Compound & Symmetry & System & Method & Remark & Result \\
\hline
amorphous HfSiO$_{4}$ & - & $\mathrm{Ag_{i}}$ & HSE06 hybrid DFT & this method missed its lab check; a learned potential made the glass; only 3 of 6 sites gave a value & σ of the vertical level E − E$_{V}$ over sites, q = +2 → +1 0.56 eV \\
Ba2PdIrO6 & I4/m & - & r2SCAN meta-GGA & - & principal EFG component V$_{zz}$ at the Ir site -19.2 ×10²¹ V/m²; quadrupole asymmetry parameter for iridium 0.01 \\
BaGa$_{2}$O$_{8}$Si$_{2}$ & C2/c & $\mathrm{La_{Ba}}$, growth conditions most conducive to defect formation & r2SCAN with HSE06 band edges & further charges may be stable & defect formation enthalpy with the Fermi energy at midgap 0.00 eV \\
Cr$_{2}$GaO$_{8}$Rb & C2/m & calculated at 300 K & r2SCAN meta-GGA & - & single-grain lattice thermal conductivity κ$_{l}$ (a axis, 100 nm grain) 1.2 W/m-K; b-axis lattice thermal conductivity of a single 100 nm grain 2.1 W/m-K; single-grain lattice thermal conductivity κ$_{l}$ (c axis, 100 nm grain) 0.62 W/m-K \\